First-principles data

formula  symmetry  method  real part of the dielectric constant at a wavelength of 633 nm  optical dielectric constant (imaginary part, 633 nm)
SrPd6SiAs3  P-6m2  DFT-r2SCAN  -5.2  14
BaPd2Ga  P63/mmc, No. 194  DFT-r2SCAN  -3.5  8.6
V6NiPt  Pm-3  DFT-r2SCAN  -12  43
Nb6Ru5Cu  Immm, No. 71  DFT-r2SCAN  2.2  31
Mg4PdIn3  P4/mmm  DFT-r2SCAN  -24  16
Ta7Nb5  Cmmm  DFT-r2SCAN  -3.0  9.7
AcIrBeN  P4/nmm, No. 129  DFT-r2SCAN  1.1  9.6
Zr4TiGa3  Pmm2, No. 25  DFT-r2SCAN  0.04  22
Cd2OSe  Cmc21, No. 36  DFT-r2SCAN  7.2  1.9
Sr2PdAu4Ge3  P-4m2  DFT-r2SCAN  -0.81  16
Ni2Pt  Cmcm, No. 63  DFT-r2SCAN  -16  24
La2PtTe  R-3m, No. 166  r2SCAN+rVV10  3.0  3.9